Calculations on MoCl5 adsorbed on a full inhibitor layer of 1-hexyne (bound by BuCCH → C6H9* + ½ H2; 5.9 per nm²) on clean (110) facet of Mo (A = 1.54 nm², P = 10 Pa) with transition-state theory on rev-vdW-DF2//r²SCAN+rVV10 (remark: not checked against measurements; the adsorbed precursor is ionized, so this holds only at about one per cell; with estimated vibrations) yield a log10 θ_mol,eq (fractional, non-reactive) at 400 °C of -7.0.

Calculations on tetrakis(dimethylamido)hafnium adsorbed on a full inhibitor layer of butylphosphonic acid (bound by BuPO3H2 → PC4H10O3* + ½ H2; 5.4 per nm²), less one molecule per cell, on bare W(110) (1.48 nm² cell, gas at 10 Pa) with transition-state theory on r²SCAN+rVV10 (remark: not checked against measurements; the reference layer relaxed to a lower form; with estimated vibrations) yield a log10 θ_mol,eq (fractional, non-reactive) at 250 °C of -9.1.

With transition-state theory on r²SCAN+rVV10, we obtain for tetrakis(ethylmethylamido)hafnium adsorbed on a full inhibitor layer of ethanol (bound by EtOH → C2H5O* + ½ H2; 5.7 per nm²) on bare Ru(0001) (1.57 nm² cell, gas at 10 Pa) (remark: not checked against measurements; with estimated vibrations) a log10 θ_mol,eq (fractional, non-reactive) at 250 °C of -10.6.

Calculations on tetrakis(dimethylamido)hafnium adsorbed on a full inhibitor layer of butanethiol (bound by BuSH + OH* → C4H9S* + H2O; 5.7 per nm²), less one molecule per cell, on w-CoO(0001) with a bridging OH density of 5.7 × 10¹⁴ cm⁻² (Co native oxide model) (A = 1.40 nm², P = 10 Pa) with transition-state theory on HSE06-D3(BJ)//r²SCAN+rVV10 (remark: not checked against measurements; with estimated vibrations) yield a log10 θ_mol,eq (fractional, non-reactive) at 250 °C of -10.5.

Calculations on (cyclopentadienyl)tris(dimethylamido)hafnium adsorbed on a full inhibitor layer of ethanethiol (bound by EtSH + OH* → C2H5S* + H2O; 3.3 per nm²) on amorphous HfO2 surface bearing 6.7 OH groups per nm² (A = 1.19 nm², P = 10 Pa) with transition-state theory on rev-vdW-DF2//r²SCAN+rVV10 (remark: not checked against measurements; one patch of a glass that a learned potential made; with estimated vibrations) yield a log10 θ_mol,eq (fractional, non-reactive) at 250 °C of -8.6.

Calculations on tricarbonyl(trimethylenemethane)ruthenium adsorbed on amorphous Al2O3 with 7.2 OH per nm² (1.11 nm² cell, gas at 10 Pa) with transition-state theory on ωB97M-V//r²SCAN+rVV10 (remark: not checked against measurements; one patch of a glass that a learned potential made; the slab has a lower form) yield a log10 θ_mol,eq (fractional, non-reactive) at 250 °C of -6.6.

With transition-state theory on HSE06-D3(BJ)//r²SCAN+rVV10, we obtain for HfCl4 adsorbed on a full inhibitor layer of acetylacetone (enol) (bound by Hacac + NH2* → C5H7O2* + NH3; 3.4 per nm²) on amorphous Si3N4 surface with 4.3 NH2 nm⁻² and 4.3 NH nm⁻² (A = 1.16 nm², P = 10 Pa) (remark: not checked against measurements; one patch of a glass that a learned potential made; the slab has a lower form; with estimated vibrations) a log10 θ_mol,eq (fractional, non-reactive) at 250 °C of -0.5.

Calculations on RuO4 adsorbed on a full inhibitor layer of HCOOH (bound by HCOOH + OH* → CHO2* + H2O; 1.4 per nm²) on model SiOCH: methylated a-SiO2, 2.8 Si-CH3 nm⁻², 1.4 OH nm⁻² (A = 1.45 nm², P = 10 Pa) with transition-state theory on HSE06-D3(BJ)//r²SCAN+rVV10 (remark: not checked against measurements; one patch of a glass that a learned potential made; the slab may have a lower form; with estimated vibrations) yield a log10 θ_mol,eq (fractional, non-reactive) at 250 °C of -6.4.

With transition-state theory on r²SCAN+rVV10, we obtain for tricarbonyl(trimethylenemethane)ruthenium adsorbed on a full inhibitor layer of benzenethiol (bound by PhSH → C6H5S* + ½ H2; 5.4 per nm²) on clean (111) facet of Cu (A = 1.48 nm², P = 10 Pa) (remark: not checked against measurements; with estimated vibrations) a log10 θ_mol,eq (fractional, non-reactive) at 250 °C of -10.7.

With transition-state theory on r²SCAN+rVV10, we obtain for H2 adsorbed on a full inhibitor layer of butanal (bound by butanal + H* → C4H9O*; 3.0 per nm²) on hydroxylated m-ZrO2(-111), bridging OH coverage 4.5 nm⁻² (A = 1.33 nm², P = 10 Pa) (remark: this method missed its lab check on layers' densities and losses; the reference surface relaxed to a lower form) a log10 θ_mol,eq (fractional, non-reactive) at 250 °C of -8.2.

With transition-state theory on r²SCAN+rVV10, we obtain for trichloro(cyclopentadienyl)hafnium adsorbed on bare TiN(100) surface (A = 1.16 nm², P = 10 Pa) (remark: not checked against measurements) a log10 θ_mol,eq (fractional, non-reactive) at 250 °C of 0.0.

With transition-state theory on rev-vdW-DF2//r²SCAN+rVV10, we obtain for HfCl4 adsorbed on a full inhibitor layer of acetic acid (bound by AcOH + OH* → C2H3O2* + H2O; 3.4 per nm²) on OH-terminated a-WO3 (4.1 OH/nm²) as a model for tungsten native oxide (A = 1.46 nm², P = 10 Pa) (remark: not checked against measurements; one patch of a glass that a learned potential made; with estimated vibrations) a log10 θ_mol,eq (fractional, non-reactive) at 250 °C of -3.7.

With transition-state theory on HSE06-D3(BJ)//r²SCAN+rVV10, we obtain for H2O adsorbed on a full inhibitor layer of butanethiol (bound by BuSH + OH* → C4H9S* + H2O; 3.1 per nm²) on amorphous Ta2O5 surface bearing 4.7 OH groups per nm² (A = 1.27 nm², P = 10 Pa) (remark: r2SCAN+rVV10 missed its lab check on layers' densities and losses; one patch of a glass that a learned potential made; the slab has a lower form) a log10 θ_mol,eq (fractional, non-reactive) at 250 °C of -5.2.

With transition-state theory on HSE06-D3(BJ)//r²SCAN+rVV10, we obtain for HfCl4 adsorbed on a full inhibitor layer of pyridine (bound by pyridine + H* → C5H6N*; 1.4 per nm²), less one molecule per cell, on amorphous TiO2 surface bearing 4.1 OH groups per nm² (A = 1.46 nm², P = 10 Pa) (remark: not checked against measurements; one patch of a glass that a learned potential made; with estimated vibrations) a log10 θ_mol,eq (fractional, non-reactive) at 250 °C of 0.0.